Within r²SCAN+rVV10 shifted to the HSE06 gap, ditin pyrophosphate [C2/c] is found to have a refractive index at 589 nm normal to the ab plane of 1.86, a refractive index at 589 nm for light polarized along a of 2.09 and a RI at 589 nm (along b) of 2.15.
Au6ZnSn2 [Cmmm] was studied in r2SCAN, where its average Bader volume per Au atom equals 21.6 Å^3, its average Bader volume per Zn atom equals 11.9 Å^3 and its average Bader volume per Sn atom equals 19.2 Å^3.
MgNb<sub>3</sub>O<sub>8</sub> [Cm] was studied in r2SCAN, where its dE_g/dP equals -34.3 meV/GPa, its calculated ∂E<sub>g</sub>/∂(ln V) equals 4.50 eV, its calculated volume deformation potential of the minimum direct band gap equals 5.69 eV, its d ln M/d ln V equals 13.4 and its incompressibility K equals 131 GPa.
Within r2SCAN, Ta<sub>2</sub>WRh [P4/mmm] is found to have an interband contribution to ε<sub>2</sub> at 3 eV of 17 and an interband contribution to ε<sub>2</sub> at 5 eV of 15.